Within PET-OMat-S (machine-learned potential), KO4Cl in F-43m, cubic is found to have a lowest Γ-point phonon frequency excluding acoustic modes (imaginary reported as negative) of -75.92 cm-1.
tetragonal molybdenum disilicide (+1.5% biaxial strain in the (110) plane, other dimensions held) was studied in MACE-MPA-0 (machine-learned potential), where its lowest Γ-point phonon frequency excluding acoustic modes (imaginary reported as negative) equals 230.6 cm-1.
Within DFT-PBEsol, NaIn in Fd-3m is found to have a lowest Γ-point phonon frequency excluding acoustic modes (imaginary reported as negative) of 102.9 cm-1.
Within Stillinger-Weber (force field), CdHgSTe in Pmm2, orthorhombic is found to have a lowest Γ-point phonon frequency excluding acoustic modes (imaginary reported as negative) of 78.54 cm-1.
Within DFT-PBE, copper indium diselenide (CuInSe2) in P-4m2, tetragonal is found to have a lowest Γ-point phonon frequency excluding acoustic modes (imaginary reported as negative) of 52.33 cm-1.
Within PET-OMAD-S+D3(BJ) (machine-learned potential), MoCrO6 in Pm is found to have a lowest Γ-point phonon frequency excluding acoustic modes (imaginary reported as negative) of 63.74 cm-1.
Mg2ZnO3 in Immm (+3% biaxial strain in the (001) plane) was studied in DFT-PBEsol, where its lowest Γ-point phonon frequency excluding acoustic modes (imaginary reported as negative) equals 154.5 cm-1, its average ε∞ equals 3.890 and its directionally averaged long-wavelength refractive index equals 1.972.
Within SevenNet-0 (machine-learned potential), PdNiSi2 in Pmn21, orthorhombic (remark: doubtful: it relaxed to a cell whose proportions differ from the given one's by over 8%) is found to have a lowest Γ-point phonon frequency excluding acoustic modes (imaginary reported as negative) of 83.01 cm-1.